Simulation summary

When KHClI (Pm) (at 2 GPa) is calculated with r2SCAN+SOC, the average volume per atom is 27.5 A^3/atom.

We ran r2SCAN+D3(BJ) on GaBAs<sub>2</sub> (#160) (under 2.5 GPa) and found that its average volume per atom is 17.5 A^3/atom.

We ran PET-MAD-S 1.6 (machine-learned potential) on Na<sub>2</sub>LiTlI<sub>4</sub> (#65) ((010)-plane biaxial strain: -0.5%) and found that its average volume per atom is 33.8 A^3/atom.

When CoPtAl<sub>5</sub> (#8) is calculated with DFT (r2SCAN), the average volume per atom is 14.2 A^3/atom.

We ran PET-OMAD-S (machine-learned potential) on YAlN<sub>2</sub> (#156) ((10-10)-plane biaxial strain: -0.5%) and found that its average volume per atom is 14.0 A^3/atom.

When RbKNaP (#186) is calculated with r2SCAN0, the average volume per atom is 31.9 A^3/atom.

We ran MACE-MPA-0 (machine-learned potential) on Ta<sub>2</sub>CrIr (#123) (under 4 GPa) and found that its average volume per atom is 15.1 A^3/atom.

We ran PBEsol+D3(BJ) on BaSrAuP (#216) and found that its average volume per atom is 26.3 A^3/atom.

We ran DFT (r2SCAN) on YTe<sub>2</sub> (#129) and found that its average volume per atom is 29.3 A^3/atom.

When ScNi<sub>4</sub>Cu (#216) (under 4 GPa) is calculated with HISS, the average volume per atom is 11.9 A^3/atom.

When CaZnW2O8 (I-4) is calculated with r2SCAN-L, the average volume per atom is 12.0 A^3/atom.

When TiCu<sub>5</sub>Sb (#123) is calculated with PET-OMat-S (machine-learned potential), the average volume per atom is 15.3 A^3/atom.